Compound	System	Method	Remark	Initial-state chemical shift of the Ga 1s binding energy from its mean in the defect-free film [eV]	Initial-state chemical shift of the Ga 1s XPS binding energy from the same atom's defect-free value [eV]
amorphous gallium zinc oxide with an atomic Ga:Zn ratio of 1:2	Ga atom (neighbours O at 1.87, 1.90, 2.04 and 2.04 Å; H at 1.66 Å; nearest metal Zn at 2.96 Å; 1.66 Å from the defect) at interstitial H (charge -1; as H on metal; nearest metals Ga at 1.7 Å, Zn at 1.7 Å, Ga at 2.6 Å, Zn at 2.9 Å and Zn at 3.3 Å)	r²SCAN	not checked against measurements; a learned potential made the glass; usually not the lowest form at this charge; without the cell's charged background, about 0.2 eV higher per unit of positive charge; with the core hole its sign may differ	0.37	0.68
amorphous 1:3:2 indium-gallium-zinc oxide	Ga atom (bonded to 4 O; 3.64 Å from the defect) at an O vacancy (charge 0; the missing O was bonded to 2 In, 1 Ga and 1 Zn; nearest metals In at 1.8 Å, Zn at 1.9 Å, In at 2.3 Å, Zn at 3.2 Å and Ga at 3.2 Å)	r²SCAN	not checked against measurements; a learned potential made the glass; includes a lasting rearrangement of the glass; with the core hole its sign may differ	-0.03	-0.04
amorphous indium gallium oxide with an atomic In:Ga ratio of 1:1	Ga atom (bonded to 4 O; 3.86 Å from the defect) at an O vacancy holding one H (charge -1; as H on metal; the missing O was bonded to 3 In and 1 Ga; nearest metals Ga at 1.5 Å, In at 2.4 Å, In at 2.4 Å, In at 2.5 Å and Ga at 3.6 Å)	r²SCAN	not checked against measurements; a learned potential made the glass; it may ionize in a larger cell; metals trap two of the electrons, and in HSE06 such forms are almost never as stable as charge +1; without the cell's charged background, about 0.2 eV higher per unit of positive charge; with the core hole its sign may differ	0.43	-0.16
amorphous gallium zinc oxide with an atomic Ga:Zn ratio of 1:1	Ga atom (bonded to 5 O; 3.86 Å from the defect) at an O vacancy (charge 0; the missing O was bonded to 1 Ga and 3 Zn; nearest metals Zn at 1.4 Å, Zn at 1.8 Å, Zn at 2.1 Å, Ga at 2.2 Å and Ga at 3.5 Å)	r²SCAN	not checked against measurements; a learned potential made the glass; with the core hole its sign may differ	0.34	0.25
amorphous indium gallium oxide with an atomic In:Ga ratio of 1:5	Ga atom (bonded to 5 O; 3.74 Å from the defect) at an O vacancy (charge +2; the missing O was bonded to 1 In and 2 Ga; nearest metals Ga at 1.7 Å, Ga at 2.3 Å, In at 2.5 Å, Ga at 3.0 Å and Ga at 3.2 Å)	r²SCAN	not checked against measurements; a learned potential made the glass; without the cell's charged background, about 0.2 eV higher per unit of positive charge; with the core hole its sign may differ	0.15	-0.33
amorphous indium gallium oxide with an atomic In:Ga ratio of 2:1	Ga atom (bonded to 5 O; 3.92 Å from the defect) at an O vacancy holding one H (charge -1; as H on metal; the missing O was bonded to 1 In and 2 Ga; nearest metals In at 1.7 Å, Ga at 1.9 Å, Ga at 2.4 Å, In at 3.2 Å and Ga at 3.4 Å)	r²SCAN	not checked against measurements; a learned potential made the glass; it may ionize in a larger cell; metals trap two of the electrons, and in HSE06 such forms are almost never as stable as charge +1; without the cell's charged background, about 0.2 eV higher per unit of positive charge; with the core hole its sign may differ	-0.06	-0.21
amorphous InGaZnO4	Ga atom (bonded to 4 O; 3.02 Å from the defect) at interstitial H (charge -1; as a hydroxyl; nearest metals Ga at 2.6 Å, Ga at 2.7 Å, In at 2.9 Å, Ga at 3.0 Å and Ga at 3.4 Å)	r²SCAN	not checked against measurements; a learned potential made the glass; metals trap two of the electrons, and in HSE06 such forms are almost never as stable as charge +1; includes a lasting rearrangement of the glass; without the cell's charged background, about 0.2 eV higher per unit of positive charge; with the core hole its sign may differ	0.32	0.08
amorphous gallium zinc oxide with an atomic Ga:Zn ratio of 5:1	Ga atom (with a share of the trapped electrons; neighbours O at 1.85, 1.87 and 1.89 Å; nearest metal Ga at 2.39 Å; 3.36 Å from the defect) at interstitial H (charge -1; as a hydroxyl; nearest metals Ga at 2.3 Å, Ga at 2.5 Å, Ga at 2.6 Å, Zn at 2.7 Å and Ga at 2.9 Å)	r²SCAN	not checked against measurements; a learned potential made the glass; metals trap two of the electrons; without the cell's charged background, about 0.2 eV higher per unit of positive charge; with the core hole its sign may differ	-0.07	-0.26